Calculated properties

crystal	symmetry	case	theory	remark	result
amorphous SiO2 of low density	-	one Cl2 molecule	transition-state theory on rev-vdW-DF2 on r²SCAN+rVV10 geometries	not checked against measurements; the glass is a bond-switching model; may hold only below about 10^3 Pa; uncertain by an order of magnitude or more; a real film may be far more permeable	base-10 logarithm of the dilute-gas permeability P in mol/(m s Pa) at 25 °C, median across 5 cells -15.7
hafnon (HfSiO4)	-	C_{i} migration, path: the lowest for long-range travel along one line, charge -2	r2SCAN	a rival form or path lies close; not checked against measurements	activation energy for migration under hydrostatic strain, volume change -1.5% 1.103 eV; activation energy for migration under hydrostatic strain, volume change +1.5% 1.449 eV; hopping barrier for (001) biaxial strain of -2% 0.716 eV; hopping barrier for (001) biaxial strain of +2% 1.794 eV; E_m under [100] uniaxial stress at -1% strain (most favourable orientation) 1.087 eV; E_m under [100] uniaxial stress at +1% strain (most favourable orientation) 1.346 eV
Al(CH2CHCH2)(C2H5)2 adsorbed on RhAl(110) exposing both Al and Rh atoms	-	-	detailed balance with unit sticking on rev-vdW-DF2	this method missed its lab check on binding energies	log10 of the desorption rate constant in s⁻¹ at 200 °C -4.9; log10 of the desorption rate constant in s⁻¹ at 300 °C -0.6; log10 of the desorption rate constant in s⁻¹ at 400 °C 2.3
amorphous HfO2 with 6.7 OH per nm²	-	reaction [CH3S]* + HfCp(NMe2)3 → NMe2* + [CH3S]Hf(C5H5)(NMe2)2 (HfCp(NMe2)3 = (cyclopentadienyl)tris(dimethylamido)hafnium) at a full inhibitor layer of methanethiol (bound by MeSH + OH* → CH3S* + H2O; 3.3 per nm²), less one molecule per cell,, 1.19 nm² cell	r²SCAN+rVV10	one patch of a glass that a learned potential made	shorter reacting Hf-S distance at the transition state 2.53 Å; reacting Hf-S distance at the transition state (longer of two) 2.85 Å; shorter reacting N-Hf distance at the transition state 2.19 Å; reacting N-Hf distance at the transition state (longer of two) 3.12 Å
the gas-phase reaction V(NEtMe)4 + NH3 → V(NH2)(NEtMe)3 + HNEtMe	-	-	ωB97M-V//PBE0-D3(BJ)	not checked against measurements	298 K reaction enthalpy 14.6 kJ/mol; reaction free energy at 298 K and 1 bar 3 kJ/mol; reaction free energy at 500 K and 1 bar -7 kJ/mol; reaction free energy at 700 K and 1 bar -17 kJ/mol
CCHC(C)CHO* on Ru(10-11)	-	-	optB88-vdW//rev-vdW-DF2	the same calculation in rev-vdW-DF2 missed its lab check	formation energy (gas-phase references: CH4, H2O, H2) 4.73 eV
Ga + CF3⁻ dissociation channel of gaseous Ga(CF3)⁻	-	-	ωB97M-V//ωB97X-D3(BJ)	not checked against measurements	dissociation energy D_0 1.58 eV
isolated system of one neutral krypton atom and one neutral indium atom	-	lowest electronic state found, relative to the separate atoms	scalar-relativistic CCSD(T)	not checked against measurements	pair potential V(r) at r = 0.9 Å 336.0 eV; pair potential V(r) at r = 1 Å 212.2 eV; pair potential V(r) at r = 1.1 Å 138.7 eV; pair potential V(r) at r = 1.2 Å 93.30 eV; pair potential V(r) at r = 1.3 Å 64.07 eV; pair potential V(r) at r = 1.4 Å 44.56 eV
a 2-atom Rh cluster on Si(100)-(2×1), with one Cl on each dimer atom	-	lowest form found, including any reaction with the surface	rev-vdW-DF2	the same calculation in r2SCAN+rVV10 missed its lab check; an atom lies within the surface; it reacts with the surface, and a lower structure may well be missing	−E_form per atom of the adsorbed cluster, relative to isolated adatoms (positive = stable) 0.27 eV; formation energy per atom relative to the bulk metal 0.63 eV; per-atom atomisation energy of the adsorbed cluster into gas-phase atoms, leaving the clean slab 5.48 eV
twofold-coordinated O with a dangling bond (bonded to two Al) near the a-Al2O3/monolayer-MoS2 interface	-	1.8 Å into the amorphous Al2O3 from interface 1	HSE06+D3(BJ)	one site in one model; the glass itself may hold the carrier; this method missed its lab check	thermodynamic charge transition level ε(0/-1) relative to the valence band maximum of monolayer MoS2 0.05 eV
cyclo[BBB]* on Mo(321)	-	-	r²SCAN+rVV10//rev-vdW-DF2	the same calculation in rev-vdW-DF2 missed its lab check	reaction energy of formation from gaseous BH3 and gaseous H2 -4.73 eV
beta-Si3N4	P63/m	Si on N's site next to a vacancy of N, charge -3, spin 1/2, on the N site with 3 Si at a mean 1.74 Å and the N site with 3 Si at a mean 1.74 Å, about C1 symmetry, nucleus: Si with 4 N at 1.69 to 1.75 Å, 5.23 Å from the atom with the most spin	HSE06	the isotropic part lacks core polarization	²⁹Si A-tensor principal component of least magnitude -48.2 MHz; median-magnitude eigenvalue of A(²⁹Si) -48.3 MHz; ²⁹Si A-tensor eigenvalue of greatest magnitude -54.8 MHz
amorphous oxide with a metal composition of In:Ga:Zn = 1:3:2	-	Zn atom (with a share of the trapped electrons; neighbours O at 1.92, 2.04 and 2.10 Å; nearest metal In at 2.52 Å; 4.68 Å from the defect) at an O vacancy holding one H (charge -1; as H on metal; the missing O was bonded to 1 In, 1 Ga and 2 Zn; nearest metals Ga at 1.5 Å, Zn at 1.9 Å, Zn at 2.6 Å, In at 2.7 Å and Ga at 3.6 Å)	r2SCAN	not checked against measurements; a learned potential made the glass; it may ionize in a larger cell; metals trap two of the electrons, and in HSE06 such forms are almost never as stable as charge +1; without the cell's charged background, about 0.2 eV higher per unit of positive charge; with the core hole its sign may differ	initial-state Zn 1s core-level binding energy shift relative to the Zn average in the defect-free film 0.49 eV; initial-state zinc 1s core-electron binding energy minus that of the same atom without the defect 0.01 eV
zeta-Nb2O5	-	interstitial lithium	DD-RSH-CAM	a lower state may be missing; a further charge may be stable; this method missed its lab check	maximum stable charge state 1 e; lowest stable charge state q 0.00 e
gas-phase silylation SiH2Cl2 + SiH2Cl2 → SiHCl2SiHCl2 + H2	-	-	PW6B95-D3(BJ)//ωB97X-D3(BJ)	not checked against measurements	ΔH_r(T = 298 K) 13.3 kJ/mol
CH3NCH2 adsorbed on Ti5Si3(0001) exposing both Si and Ti atoms	-	-	detailed balance with unit sticking on optB88-vdW//rev-vdW-DF2	the same calculation in rev-vdW-DF2 missed its lab check on binding energies; the program warned about an electronic state	log10 of the desorption rate constant in s⁻¹ at 200 °C -11.2; log10 of the desorption rate constant in s⁻¹ at 300 °C -6.1; log10 of the desorption rate constant in s⁻¹ at 400 °C -2.6
hydroxyl-covered β-Ga2O3(010) surface bearing 5.8 terminal and 5.8 bridging OH groups nm⁻²	-	reaction O-GaMe2* + O → O-GaMe(CH2)* + OH (hydrogen abstraction by a radical; following O-H* + GaMe3 → O-GaMe2* + CH4; the grafted Ga is bonded to one O and one OH of the surface), 1.37 nm² cell	RPBE//r²SCAN+rVV10	not checked against measurements; a spin crossing wasn't calculated; its electronic state is in doubt	E_a,rev (from adsorbed products) 0.56 eV; energetic span δE, max(E_j − E_i) with state j after state i, desorption included 0.38 eV
atomic F on the Si-terminated tetragonal MoSi2(112) surface	-	1.2 F atoms/nm², most stable site	r²SCAN+rVV10 on rescaled rev-vdW-DF2 geometries	the same calculation in rev-vdW-DF2 missed its lab check on pure metals	adsorption energy (F taken from gaseous HF minus ½ H2, negative if exothermic) -1.91 eV
low-density a-InGaZnO4 (ρ = 4.75 g/cm³)	-	Zn atom (bonded to 4 O; 3.61 Å from the defect) (the lower in coupling of 2 such) at interstitial H (charge +1; as a hydroxyl; nearest metals In at 2.6 Å, In at 2.6 Å, Ga at 2.8 Å, Zn at 3.4 Å and In at 3.5 Å)	LAK on r²SCAN geometries	such values missed their lab check; a learned potential made the glass	⁶⁷Zn quadrupole coupling C_Q (eQV_zz/h) -21.0 MHz
Hf1 O4 Zr1	Pc, no. 7	defect pair of an aluminum substitutional on hafnium and a missing oxygen atom, polar orthorhombic phase, Hf and Zr in alternate (001) planes, charge +1, on the O site with 2 Hf at 2.04 to 2.13 Å and 1 Zr at 2.17 Å, atom: O with 1 Al at 1.90 Å, 1 Hf at 2.10 Å and 1 Zr at 2.23 Å, 1.9 Å from the defect	r²SCAN ΔSCF	such values missed their lab check	oxygen 1s core-electron binding energy minus its value at the same site in the defect-free lattice 0.41 eV; O 1s core-level binding energy shift relative to the average over O sites in the perfect crystal 0.19 eV; initial-state O 1s binding-energy shift with respect to the corresponding site in the pristine crystal 0.38 eV; ΔE_B(O 1s) due to final-state effects (vs. the same site in the pristine host) 0.03 eV
clean (010) face of orthorhombic NiSi (Pnma, shortest axis b)	-	O atom (in O3Ru; bonded to Ru, and to Si and Ni of the surface) of reacted RuO4 (split into O3Ru (on Ni and Si) and O (on Si)), coverage 0.89 per nm²	RPBE ΔSCF on r²SCAN+rVV10 geometries	not checked against measurements; the thin slab distorts; the surface is metastable, as it has a lower form; other products may be lower	O 1s XPS chemical shift referenced to O bonded to Ru in the free RuO4 molecule after addition of the adsorbate-free surface's work function -4.28 eV
transition state of the gas-phase oxidative addition Ir(acac)(CO)2 + Si2H6 → Ir(SiH3)2(acac)(CO)2	-	singlet path; acac: acetylacetonate	ωB97X-D3(BJ)	-	abs(ν_imag) 235 cm⁻¹; Hirshfeld group charge Q of the atoms originating from the first reactant 0.15 e
SiClI3 adsorbed on the (111) facet of CoSi2 with Si as the terminating layer	-	-	RPBE//rev-vdW-DF2	the same calculation in rev-vdW-DF2 missed its lab check	ΔE_ads (negative for stable adsorption) 0.32 eV; formation energy relative to HCl(g), SiH4(g), HI(g) and H2(g) -2.08 eV
SiON wet-etch step in which HF cleaves the Si-N bond of the model cluster Si(OSiH3)(NH2)2-NHSiH3 in water	-	3 further explicit waters, etchant at 1 mol/L, associative path	LC-ωPBE-D3(BJ)/SMD//B3LYP-D4	this method missed its lab check; probably overstates the barrier, as another protonated group would leave first; ωB97M-V's Si-N barriers are far below those from measured etch rates	Δ‡G at 25 °C (greatest increase from the reactants or any preceding local minimum) 61.8 kJ/mol; log10 of the per-bond transition state theory rate in s⁻¹ at 25 °C in 1 M etchant 2.0